DFT results

When a sheet of Pd3NiSe8 (space group C2/m) (2 layers) is calculated with r2SCAN+D3(BJ), the calculated energy gap is 0.00 eV.
When the (010) CaAuBiSe3 surface (space group P2_1/m, #11) (8.1 Å slab) is calculated with DFT (PBEsol), the ionization potential is 5.02 eV.
When In16PoS15Se8 (space group Cm, #8) is calculated with LAK, the calculated maximum gap around the Fermi energy is 2.074 eV and the calculated occupied-unoccupied gap is 2.074 eV.
When the (100) Zn5SeTe4 surface (space group I-4m2, #119) (6.4 Å slab) is calculated with DFT-LDA (remark: doubtful: it includes the strain energy of another functional's geometry), the γ_surf is 0.52 J m⁻².
We ran r2SCAN+SOC on a neutral copper vacancy (site 3 of 4) in Pt2NiCu5 (space group Pmmm, #47) (32-atom simulation cell) and found that its DOS within ~0.4 eV of E_F is 0.846 states/eV per atom.
When Mg4Pd2Sn5 (space group P2/m, #10) is calculated with revTPSS, the DOS within ~0.4 eV of E_F is 0.389 states/eV per atom.
When cobalt at the gold position in LaAuO3 (space group P2_1/m, #11) (site fraction 1/6) is calculated with hybrid DFT (HSE06) (remark: doubtful: it includes the strain energy of another functional's geometry), the substitution energy is -2.43 eV.
We ran PBEsol+U on the (010) surface of Cu2SiSe3 (space group Cc) (5.8 Å film) (remark: doubtful: it includes the strain energy of another functional's geometry) and found that its γ_surf is 0.41 J m⁻².
When the (010) surface of Ca2PF (space group Pmmn) (10.6 Å film) is calculated with DFT (r2SCAN), the electron affinity (EA) is 1.94 eV.
We ran HSE06+D3 on SrMg2I6 (space group C2/m, #12) and found that its lattice parameter a is 18.68 Å, its b is 4.330 Å, its unit cell dimension c is 9.036 Å, its theoretical density is 4.186 g/cm³, its mean nearest-neighbour (NN) spacing is 2.958 Å and its ∠(a, c) of the conventional cell is 103.0 degrees.
We ran DFT (r2SCAN) on a neutral Ag vacancy in AgTaO3 (space group R-3c) (40-atom cell) and found that its calculated maximum gap around the Fermi energy is 2.379 eV and its calculated occupied-unoccupied gap is 0.000 eV.
We ran HISS on neutral antisite niobium on the cobalt sublattice (next to 4 Co, 2 Cr and 6 Nb) in NbCrCo (space group Amm2, #38) (36-atom simulation cell) and found that its DOS within ~0.4 eV of E_F is 0.687 states/eV per atom.
When selenium at the indium position in delafossite silver indium oxide (space group R-3m, #166) (site fraction 1/7) is calculated with DFT (r2SCAN), the lattice parameter a is 3.293 Å, the unit cell dimension c is 19.13 Å, the mean dopant-site bond length (CN = 6) is 2.113 Å and the relative change in mean atomic volume is 1.507 %.
When neutral antisite titanium on the cobalt sublattice (site 1 of 3) in Ti2WCo9 (space group R3m, #160) (36-atom simulation cell) is calculated with hybrid DFT (HSE06), the DOS within ~0.4 eV of E_F is 0.446 states/eV per atom.
We ran DFT (PBEsol) on a (100) surface slab of La5Ir2Zn5 (about 12 Å thick, orientation given in the ordered crystal's axes, with neodymium in place of the outermost lanthanum) and found that its net magnetization is 0.34 μ_B/atom.
When the (100) surface of BaNiAuP (space group P4/nmm) (7.7 Å film) is calculated with DFT (PBEsol), the γ_surf is 0.91 J m⁻².